First-principles data

We ran r2SCAN+rVV10 on polar o-ZrO$_{2}$ with 6.25% of the cations replaced by Sc and 1.56% of the O sites left vacant as compensation (Zr$_{30}$Sc$_{2}$O$_{63}$ SQS supercell, one configuration, matched to the polar phase's (001) plane at -1% biaxial strain, own lowest-energy orientation) and found that its average Bader charge per Sc atom is 2.11 e, its average Bader charge per Zr atom is 2.69 e and its average Bader charge per O atom is -1.35 e.